rev-vdW-DF2 gives AlB2-type TaB$_2$ a density of states within about 0.4 eV of the Fermi level of 0.325 states/eV per atom.

GGA-PBE gives NbIr$_3$ (space group No. 221) a density of states within about 0.4 eV of the Fermi level of 0.438 states/eV per atom.

PBEsol+SOC gives rock salt ZrN (space group No. 225) a density of states within about 0.4 eV of the Fermi level of 0.320 states/eV per atom.

r²SCAN gives V$_2$MoB$_6$ (space group No. 166) a density of states within about 0.4 eV of the Fermi level of 0.397 states/eV per atom.

rSCAN gives L12 TiRh$_3$ a density of states within about 0.4 eV of the Fermi level of 0.835 states/eV per atom.

GGA-PBEsol gives WSTe (space group No. 216) a density of states within about 0.4 eV of the Fermi level of 0.633 states/eV per atom, a shear modulus (Hill average) of 13.89 GPa, a Young's modulus (Hill average) of 39.02 GPa, an elastic constant C11 of 77.60 GPa, an elastic constant C12 of 63.35 GPa and an elastic constant C44 of 21.67 GPa.

r²SCAN predicts that rock salt NbC has a density of states within about 0.4 eV of the Fermi level of 0.352 states/eV per atom, a Drude plasma energy (mean over directions) of 7.677 eV and a resistivity times mean free path, ρλ (mean over directions) of 7.133 10⁻¹⁶ Ω m².

GGA-PBEsol predicts that Al has a density of states within about 0.4 eV of the Fermi level of 0.408 states/eV per atom, an elastic constant C11 of 112.9 GPa, an elastic constant C12 of 65.89 GPa and an elastic constant C44 of 34.82 GPa. As measured, Al (Fm-3m) has a C11 of 108 GPa (fcc, single crystal, 298 K), a C12 of 61.3 GPa (fcc) and a C44 of 28.5 GPa (single crystal, 293 K, ultrasonic).

GGA-PBEsol gives YHg (space group No. 221) (remark: doubtful: the average over energy may be far from the value at the Fermi level itself, and can even change the other way) a density of states within about 0.4 eV of the Fermi level of 0.960 states/eV per atom.

LDA gives B1 CdO (remark: doubtful) a density of states within about 0.4 eV of the Fermi level of 0.046 states/eV per atom.

LDA predicts that B2 YZn (space group No. 221) (remark: doubtful: the average over energy may be far from the value at the Fermi level itself, and can even change the other way) has a density of states within about 0.4 eV of the Fermi level of 0.918 states/eV per atom.

GGA-PBEsol gives InW3 (space group Fm-3m) a density of states within about 0.4 eV of the Fermi level of 0.804 states/eV per atom, a shear modulus (Hill average) of 48.51 GPa, a Young's modulus (Hill average) of 136.7 GPa, a highest zone-centre vibration of the computed cell of 202.7 cm⁻¹ and a Poisson's ratio (Hill average) of 0.409.

WC predicts that AlB2-type LuB2 (space group P6/mmm) has a density of states within about 0.4 eV of the Fermi level of 0.274 states/eV per atom.

GGA-PBE predicts that TaMo$_3$ (space group No. 225) has a density of states within about 0.4 eV of the Fermi level of 0.514 states/eV per atom and an energy of mixing from Mo and Ta in the Im-3m structure of -113.1 meV/atom.

GGA-PBEsol predicts that SnW3O8 (space group Immm) has a density of states within about 0.4 eV of the Fermi level of 0.431 states/eV per atom, a shear modulus (Hill average) of 91.12 GPa, a Young's modulus (Hill average) of 242.1 GPa, a highest zone-centre vibration of the computed cell of 816.2 cm⁻¹, a Poisson's ratio (Hill average) of 0.328 and a longitudinal speed of sound in a polycrystal of 6.103 km/s.

GGA-PBE predicts that Rh has a density of states within about 0.4 eV of the Fermi level of 1.466 states/eV per atom.

GGA-PBEsol predicts that ordered Zr$_{0.5}$Ti$_{0.5}$N (space group No. 123) ((1+1) SL) has a density of states within about 0.4 eV of the Fermi level of 0.407 states/eV per atom, a Drude plasma energy (mean over directions) of 7.842 eV, a Drude plasma energy (in the basal plane) of 7.834 eV, a Drude plasma energy (along c) of 7.858 eV, a resistivity times mean free path, ρλ (mean over directions) of 6.342 10⁻¹⁶ Ω m² and a resistivity times mean free path, ρλ (in the basal plane) of 6.365 10⁻¹⁶ Ω m².

GGA-PBEsol gives Au a density of states within about 0.4 eV of the Fermi level of 0.321 states/eV per atom, a shear modulus (Hill average) of 23.64 GPa, a Young's modulus (Hill average) of 67.86 GPa, an elastic constant C11 of 191.8 GPa, an elastic constant C12 of 165.4 GPa and an elastic constant C44 of 34.90 GPa. In experiments on it, the shear modulus is 28 GPa (fcc, polycrystal), the Young's modulus is 81 GPa (fcc, 293 K), the C11 is 186 GPa (fcc), the C12 is 163.1 GPa (fcc, 298 K) and the C44 is 41.95 GPa (single crystal, 293 K, adiabatic).

LDA gives AlB2-type ScB$_2$ a density of states within about 0.4 eV of the Fermi level of 0.288 states/eV per atom.

GGA-PBEsol predicts that Cu has a density of states within about 0.4 eV of the Fermi level of 0.317 states/eV per atom, a shear modulus (Hill average) of 59.02 GPa, a Young's modulus (Hill average) of 158.2 GPa, an elastic constant C11 of 205.0 GPa, an elastic constant C12 of 144.6 GPa and an elastic constant C44 of 92.18 GPa. In experiments on it, the shear modulus is 46 GPa (298 K, annealed), the Young's modulus is 120 GPa (293 K, soft), the C11 is 169 GPa (cubic, single crystal, 298 K, adiabatic), the C12 is 124.9 GPa (0 K, adiabatic) and the C44 is 75.4 GPa (cubic, single crystal, 298 K).

LDA predicts that Mg3LuSc2 (space group P-3m1) has a density of states within about 0.4 eV of the Fermi level of 1.064 states/eV per atom, a highest zone-centre vibration of the computed cell of 258.7 cm⁻¹ and an energy of mixing from MgLu and MgSc in the Pm-3m structure of 5.662 meV/atom.

GGA-PBEsol predicts that Li$_2$AlZn (space group No. 51) ((2+2) SL) has a density of states within about 0.4 eV of the Fermi level of 0.231 states/eV per atom, a shear modulus (Hill average) of 42.15 GPa, a Young's modulus (Hill average) of 98.41 GPa, a Poisson's ratio (Hill average) of 0.167, a longitudinal speed of sound in a polycrystal of 5.915 km/s and a transverse speed of sound in a polycrystal of 3.739 km/s.

GGA-PBE predicts that simple cubic Bi (space group Pm-3m) (remark: doubtful) has a density of states within about 0.4 eV of the Fermi level of 0.635 states/eV per atom and an energy relative to the R-3m structure of 53.45 meV/atom.

r²SCAN predicts that Ca3Ag (space group Pm-3m) (remark: doubtful) has a density of states within about 0.4 eV of the Fermi level of 0.877 states/eV per atom.